DFT results

r2SCAN run on Sc5AsSe5 (space group C2/m) finished: formation energy per atom = -1.90 eV per atom
r2SCAN run on Cu4Zn3Ga2 (space group R-3m, rhombohedral), (0001) surface plane finished: E_surf = 1.19 J/m^2
r2SCAN run on LiRhBi (space group P4/nmm) finished: V/N = 19.3 Å³/atom
r2SCAN run on ZrNi3Si2 (space group C2/m), (201) surface, no spin finished: E_surf = 2.24 J/m^2
r2SCAN run on CeCuAl (space group P-62m, hexagonal) finished: theoretical energy band gap = 0.00 eV
r2SCAN+rVV10 run on Ti5RhSb2 (space group I4/mcm, tetragonal) finished: formation energy per atom = -0.59 eV per atom
r2SCAN run on Ba2Ta2O7 (space group Imma, orthorhombic) finished: r2SCAN high-frequency relative permittivity = 4.54
LDA run on Y3GeN2 (space group P63/mmc, hexagonal) finished: formation energy per atom = -1.63 eV per atom
r2SCAN run on copper(I) selenocyanate (space group R3m, rhombohedral) finished: net magnetization = 0.00 μB per atom
G₀W₀@r2SCAN (with r2SCAN's spin-orbit coupling added) run on LaPSe4 (space group P21/m, monoclinic) finished: theoretical E_g^dir (G0W0+SOC) = 2.41 eV, theoretical minimum direct gap minus fundamental gap from G0W0 with spin-orbit coupling = 0.12 eV
G₀W₀@r2SCAN run on RbErZnSe3 (space group Cmcm, orthorhombic) (remark: 4f levels left out) finished: minimum over k of E_c(k) − E_v(k) in r2SCAN-based G0W0 = 3.82 eV, minimum direct gap minus fundamental gap from G0W0 on top of r2SCAN = 0.00 eV
r2SCAN run on GdMn3V4O12 (space group Im-3) (remark: the magnetic order is undecided) finished: net magnetization = 0.65 μB per atom